Calculated properties

Tc3C2 (space group Cmcm, #63), dilute-limit O incorporation
functional: DFT-r2SCAN
enthalpy of solution of O substituting for C: -1.63 eV
heat of solution of oxygen on the carbon sublattice at the solubility limit: 0.81 eV
ΔV per O-for-C substitution: 1.8 Å³